{"compound": "orthorhombic K2MnS2", "space_group": "Ibam, No. 72", "method": "PBEsol+U", "magnetization M [Bohr magnetons per atom]": 1.0}
{"compound": "trigonal IrLaO6Sb", "space_group": "P312, No. 149", "system": "-4.5% (0001) biaxial strain", "method": "PBEsol", "magnetization M [Bohr magnetons per atom]": 0.1}
{"compound": "hexagonal CNaO5Pu", "space_group": "P63/mmc, No. 194", "system": "+3.6% (11-20) biaxial strain", "method": "PBEsol+SOC", "magnetization M [Bohr magnetons per atom]": 0.3}
{"compound": "rhombohedral manganese germanium nitride (MnGeN2)", "space_group": "R-3m, No. 166", "method": "r2SCAN", "remark": "not the ground state", "magnetization M [Bohr magnetons per atom]": 0.0}
{"compound": "orthorhombic AgFeSe4Sn", "space_group": "Imma, No. 74", "system": "-1% (001) biaxial strain", "method": "HSEsol", "magnetization M [Bohr magnetons per atom]": 0.1}
{"compound": "cubic Ni7O12Sc", "space_group": "Im-3, No. 204", "method": "N12", "magnetization M [Bohr magnetons per atom]": 0.0}
{"compound": "tetragonal BiNS2U2", "space_group": "P-4m2, No. 115", "method": "PBEsol+SOC", "remark": "doubtful", "magnetization M [Bohr magnetons per atom]": 0.6}
{"compound": "Mn3Co2Pt3Ni4", "space_group": "P2/m", "method": "vdW-DF2", "magnetization M [Bohr magnetons per atom]": 1.3}
{"compound": "MnNiZn6", "space_group": "I4/mmm", "system": "at 3 GPa", "method": "MGGAC", "magnetization M [Bohr magnetons per atom]": 0.0}
{"compound": "tetragonal Ca2Cr2O5", "space_group": "P4/mmm, No. 123", "system": "at the lattice parameters of Ca2Ti2O5", "method": "HSE06", "magnetization M [Bohr magnetons per atom]": 0.7}
{"compound": "hexagonal Al3Cd2FeGa3", "space_group": "P-62m, No. 189", "method": "PBEsol", "magnetization M [Bohr magnetons per atom]": 0.0}
{"compound": "hexagonal CrO2Sn", "space_group": "P63/mmc, No. 194", "system": "↑↑ spin arrangement", "method": "PBEsol", "magnetization M [Bohr magnetons per atom]": 0.7}
{"compound": "tetragonal Ag2CoSiTe4", "space_group": "I-42m, No. 121", "system": "+2.4% biaxial strain parallel to (001), zero out-of-plane strain", "method": "mBEEF", "magnetization M [Bohr magnetons per atom]": 0.4}
{"compound": "orthorhombic Br2Cr2OS", "space_group": "Pmmn, No. 59", "system": "P = 1.5 GPa", "method": "TM", "magnetization M [Bohr magnetons per atom]": 1.0}
{"compound": "tetragonal Co2InNi", "space_group": "P4/mmm, No. 123", "method": "r2SCAN", "magnetization M [Bohr magnetons per atom]": 0.9}
{"compound": "trigonal CrO6RbTe", "space_group": "P312, No. 149", "method": "r²SCAN+SOC", "magnetization M [Bohr magnetons per atom]": 0.1}
{"compound": "Mn3Ir4Ga", "space_group": "Pmmm", "system": "-0.8% biaxial strain in the (001) plane", "method": "HSE06", "magnetization M [Bohr magnetons per atom]": 1.4}
{"compound": "cubic CoFeTaTi", "space_group": "F-43m, No. 216", "system": "-3% biaxial strain parallel to (001), zero out-of-plane strain", "method": "mBEEF", "magnetization M [Bohr magnetons per atom]": 0.5}
{"compound": "monoclinic KLiMnO2", "space_group": "C2/m, No. 12", "system": "FM", "method": "r2SCAN", "magnetization M [Bohr magnetons per atom]": 1.0}
{"compound": "hexagonal Mo3Ni2O8", "space_group": "P63mc, No. 186", "system": "-2% (0001) biaxial strain", "method": "PBEsol", "remark": "doubtful: this method may have relaxed the cell to another structure than the given one", "magnetization M [Bohr magnetons per atom]": 0.3}
{"compound": "cubic Fe4InTi", "space_group": "F-43m, No. 216", "method": "r²SCAN+rVV10", "remark": "doubtful", "magnetization M [Bohr magnetons per atom]": 1.3}
{"compound": "TaCo4Cu", "space_group": "F-43m", "system": "+1.5% biaxial strain in the (001) plane", "method": "BEEF-vdW", "remark": "doubtful", "magnetization M [Bohr magnetons per atom]": 0.5}
{"compound": "tetragonal Al3CoNi8Ti4", "space_group": "P4/mmm, No. 123", "system": "P = 8 GPa", "method": "HSE06", "magnetization M [Bohr magnetons per atom]": 0.5}
{"compound": "Gd3Pt2AuIn3", "space_group": "P-62m", "system": "on the lattice of La3Pt2AuIn3", "method": "HSEsol", "magnetization M [Bohr magnetons per atom]": 2.5}
{"compound": "tetragonal Ba2CoNPt", "space_group": "P4/mmm, No. 123", "method": "LDA", "magnetization M [Bohr magnetons per atom]": 0.0}
{"compound": "RbSmO2", "space_group": "R-3m", "method": "vdW-DF2", "magnetization M [Bohr magnetons per atom]": 1.2}
{"compound": "hexagonal Co13Ti3", "space_group": "P-6m2, No. 187", "system": "P = 4 GPa", "method": "PBEsol", "magnetization M [Bohr magnetons per atom]": 0.9}
{"compound": "rhombohedral C6H18Cr2N12", "space_group": "R-3, No. 148", "system": "under uniaxial strain of +1.6% in the [1-100] direction", "method": "HSE06", "magnetization M [Bohr magnetons per atom]": 0.2}
{"compound": "tetragonal Ir2NpSi2", "space_group": "P4/nmm, No. 129", "system": "under uniaxial strain of +0.75% in the [001] direction", "method": "HSE06", "remark": "not the ground state", "magnetization M [Bohr magnetons per atom]": 0.8}
{"compound": "cubic Ac2KOsSe6", "space_group": "Fm-3m, No. 225", "method": "BEEF-vdW", "remark": "doubtful: the run may have ended in a false, metastable or unconverged electronic or spin state", "magnetization M [Bohr magnetons per atom]": 0.0}
{"compound": "tetragonal As2Ba2MnO2Zn2", "space_group": "I4/mmm, No. 139", "system": "FM", "method": "N12", "magnetization M [Bohr magnetons per atom]": 0.5}
{"compound": "La3TiAl2O9", "space_group": "P-3m1", "system": "at 6 GPa", "method": "PBEsol", "magnetization M [Bohr magnetons per atom]": 0.1}